1. amorphous InGaZnO₄ surface bearing 6.9 OH groups per nm², reaction O-Ti(NMe2)3* + H2O → O-Ti(NMe2)2(OH)* + HNMe2 (co-reactant's ligand exchange; following O-H* + Ti(NMe2)4 → O-Ti(NMe2)3* + HNMe2; the grafted Ti is bonded to two O of the surface), surface supercell of 1.16 nm²: transition-state theory on r2SCAN+rVV10 (remark: this method missed its lab check on barriers; a higher saddle may lie on the way; one patch of a glass that a learned potential made; the products lie above the transition state) log10 of the rate constant of crossing the barrier in s⁻¹ (from the adsorbed state, 400 °C) 7.3
2. gas-phase reaction MoOCl4 + SiH4 → Mo(O)HCl3 + SiH3Cl: ωB97M(2)//PBE0-D3(BJ) (remark: not checked against measurements) reaction enthalpy at 298 K -24.3 kJ/mol
3. MoN (Pnma), copper diffusion by exchange with a vacancy, on the Mo site, paired with a V_Mo, axes b < c < a, rich limits from the pure elements or spontaneous vacancy formation, competing phases ignored: DFT-r2SCAN (remark: this method missed its lab check; the perfect host can distort, which makes this less sure; a structure wasn't relaxed in its final electronic state; diffusion in real samples may be far faster) activation energy of diffusion with equilibrium vacancies (Mo-rich) 3.27 eV, activation energy of diffusion with equilibrium vacancies (N-rich) 2.24 eV
4. a 5-atom Ti cluster on W(110), lowest form found, unreacted with the surface: r2SCAN+rVV10 (remark: this method missed its lab check) binding energy per atom against isolated adatoms (positive if bound) 0.18 eV, energy to detach one atom as an isolated adatom 0.25 eV, energy per atom relative to the bulk metal -0.45 eV, binding energy per atom against free atoms (positive if bound) 5.32 eV, energy to split into adsorbed clusters of 3 and 2 atoms 0.53 eV
5. Co (P6₃/mmc), (0001) cleavage through a layer of interstitial C, carbon sheet concentration 4.78/nm², equivalent to 1 in every 4 primitive planar cells, neutral supercell, split at an interlayer distance of 1.98 Å: r2SCAN on rescaled PBEsol geometries (remark: not checked against measurements) change in the rigid work of separation per C atom (from the pure crystal's) 0.39 eV, peak traction (in rigid separation, estimated at PBEsol's peak opening) 37.5 GPa, relative change in the peak traction (from the pure crystal's, estimated at PBEsol's peak opening) 8.1 %
6. tetragonal BaNi₂P₄, r2SCAN lattice parameters and atomic positions: PBEsol + Boltzmann transport with a constant mean free path (remark: the same calculation in r2SCAN missed its lab check) ordinary weak-field Hall coefficient at 295 K (negative if electron-like) (field along a) 3.66 ×10⁻¹⁰ m³/C, ordinary weak-field Hall coefficient at 295 K (negative if electron-like) (field along c) 4.79 ×10⁻¹⁰ m³/C, ordinary weak-field Hall coefficient at 295 K (negative if electron-like) (averaged over directions) 4.04 ×10⁻¹⁰ m³/C
7. regular Si-Si bond with added H near the interface of SiO2 on Si(001), a-SiO₂ side of interface 2, d = 0.2 Å: DFT-HSE06 (remark: one site in one model; the passivant doesn't stay bonded at the defect; the defect moves or rebonds away from this site; not checked against measurements) passivation reaction energy (negative if exothermic) exchanging atoms with H2 molecules (Fermi level at mid-gap of Si) 0.90 eV
8. alpha-Al₂O₃, aluminum-site germanium: DFT-HSE06 (remark: a further charge may be stable; this method missed its lab check) highest stable charge 1 e, lowest stable charge -3 e
9. the reaction CO2* → CO* + O* on Rh(111): RPBE//rev-vdW-DF2 energy of the transition state relative to the gas-phase reactant 1.08 eV
10. gaseous Zn(OtBu)2, name: bis(tert-butoxo)zinc: binary-encounter-Bethe (BEB) theory on Hartree-Fock orbitals with an ωB97M-V threshold (remark: not checked against measurements) total electron-impact ionization cross section at 70 eV 26.0 Å², total electron-impact ionization cross section at 100 eV 25.9 Å², total electron-impact ionization cross section at 200 eV 21.4 Å², total electron-impact ionization cross section at 500 eV 13.1 Å², total electron-impact ionization cross section at 1000 eV 8.08 Å²
11. amorphous Si3N4 with 4.3 F and 4.3 NH per nm², etch step (*N)SiF3 + HF(g) + NH3(g) → *NH + NH3(g) + SiF4(g) (HF breaking the last Si-N back bond, with NH3 as the proton's relay; once the site has reacted with 2 HF), at the Si that starts bonded to F at 1.57, F at 1.58, F at 1.58 and N at 1.67 Å, whose 1.67 Å bond breaks, 1.16 nm² cell: r2SCAN+rVV10 (remark: one patch of a glass that a learned potential made; one site of one small amorphous model; the surface is metastable, as it has a lower form) highest occupied level of the slab (before the step, relative to vacuum) -6.19 eV, lowest unoccupied level of the slab (before the step, relative to vacuum) -1.97 eV
12. the reaction cyclo[CH(SiH3)CHCHCHCH]* → (Cp)* + SiH3* on Si-terminated CoSi2(111): RPBE//rev-vdW-DF2 energy of the transition state relative to the gas-phase reactant 1.41 eV
13. gas-phase dissociative electron attachment e⁻ + Ru(cod)(CO)3 → Ru(CO)3⁻ + cod, cod: 1,5-cyclooctadiene: PBE0-D3(BJ)//ωB97X-D3(BJ) (remark: not checked against measurements) thermochemical threshold energy at 0 K 0.68 eV
14. dissociative electron attachment to gas-phase InH₂F yielding InH₂⁻ + F: ωB97M-V//ωB97X-D3(BJ) (remark: not checked against measurements) thermochemical threshold energy at 0 K 3.74 eV
15. monoclinic ZrO₂, oxygen vacancy, charge +1, spin 1/2, on the O site with 3 Zr at a mean 2.09 Å, about C1 symmetry, nucleus: Zr with 6 O at 2.04 to 2.26 Å, 3.47 Å from the atom with the most spin: DD-PBE0 on HSE06 geometries (remark: not checked against measurements) quadrupole coupling eQVzz/h of ⁹¹Zr -44.0 MHz
16. beta-IrSn₄, r2SCAN lattice parameters and atomic positions: r2SCAN + SOC ballistic conductance per area (across the (001) plane) 0.242 ×10¹⁵ S/m², ballistic conductance per area (across the (100) plane) 0.310 ×10¹⁵ S/m², ballistic conductance per area (across the (110) plane) 0.313 ×10¹⁵ S/m², ballistic conductance per area (across the (101) plane) 0.312 ×10¹⁵ S/m², ballistic conductance per area (across the (111) plane) 0.314 ×10¹⁵ S/m²
17. (Mg, Ta)-codoped AlN in the rocksalt structure (33.3% and 16.7% of cation sites, respectively), zero stress, one Al₂₄Mg₁₆Ta₈N₄₈ special quasirandom structure (SQS): DFT-PBEsol (remark: the same calculation in r2SCAN+rVV10 missed its lab check) energy relative to the wurtzite phase -52.6 meV per formula unit
18. amorphous In-Ga-Zn-O (In:Ga:Zn = 5:1:3), O atom (neighbours In at 2.13 Å (which has 5 O), Zn at 2.14 Å (5 O), In at 2.19 Å (6 O), In at 2.41 Å (6 O); 3.87 Å from the defect) at interstitial H (charge -1; as H on metal; nearest metals In at 2.0 Å, In at 2.1 Å, In at 2.3 Å, Zn at 2.8 Å and Ga at 3.4 Å): DFT-r2SCAN (remark: such values missed their lab check; a learned potential made the glass; usually not the lowest form at this charge; the sign means little, as η is near 1) quadrupole coupling C_Q of ¹⁷O -1.15 MHz, field-gradient asymmetry η 0.91
19. gas-phase reaction GeFCl3 → GeCl3 + F: PBE0-D3(BJ) bond dissociation enthalpy at 298 K 478.9 kJ/mol, reaction entropy at 298 K and 1 bar 146 J/(mol K)
20. Ca-substituted rutile TiO₂ (8-f.u. supercell, 2 Ca_Ti, 2 oxygen vacancies), lowest arrangement found, stress-free, space group Amm2, the ideal rutile cell's axes a ≤ b: DFT-PBEsol (remark: not checked against measurements; the rutile cell is probably only metastable; the rutile cell is partly reconstructed; its symmetry isn't settled; undoped rutile TiO2 comes out much too soft; includes local shifts around the defects) mean polar displacement of Ti along a 0.002 Å, mean polar displacement of Ti along b 0.002 Å, mean polar displacement of Ti along c 0.000 Å, ionic polarization from formal charges 6.5 μC/cm²
21. gas-phase reaction P(SH)⁺ → P + SH⁺: ωB97M-V//ωB97X-D3(BJ) (remark: not checked against measurements) dissociation energy at 0 K 5.01 eV
22. polar orthorhombic (Pca21) Hf₀.₅Zr₀.₅O₂ with Ba on 3.12% of the cation sites and compensating vacancies on 1.56% of the O sites, zero stress, one Zr₁₆Hf₁₅BaO₆₃ special quasirandom structure (SQS): DFT-HSE06 (remark: not checked against measurements) lattice constant a 5.278 Å, lattice constant b 5.051 Å, lattice constant c 5.101 Å
23. hydroxylated wz-ZnO(0001) with 5.6 bridging OH per nm², reaction O-H* + ZnEt2 → O-ZnEt* + C2H6 (first ligand exchange), surface supercell of 1.08 nm²: HSE06-D3(BJ)//r2SCAN+rVV10 (remark: not checked against measurements; other bonds change too; the polar slab has an unscreened field) reaction energy (from the separated reactants to the separated products) -1.48 eV, desorption energy of the gaseous product 0.41 eV
24. HfMo₂ (P6₃/mmc), r2SCAN lattice parameters and atomic positions: LAK product ρλ of resistivity and mean free path (constant mean free path, along a) 14.8 ×10⁻¹⁶ Ω m², product ρλ of resistivity and mean free path (constant mean free path, along c) 17.1 ×10⁻¹⁶ Ω m², product ρλ of resistivity and mean free path (constant mean free path, from the conductivity's mean over directions) 15.5 ×10⁻¹⁶ Ω m²